| Formula | Symmetry | Functional | Remark | ΔE_mix vs. Cmcm AgNCO and Cmcm CuNCO [meV/atom] |
|---|---|---|---|---|
| CuAgN₂C₂O₂ | P1̄, no. 2 | TM | doubtful: it includes the strain energy of another functional's geometry | -5.268 |
| Cu3AgN4C4O4 | P-1 | rev-vdW-DF2 | doubtful: the cell and its end members may not have kept one structure | -3.737 |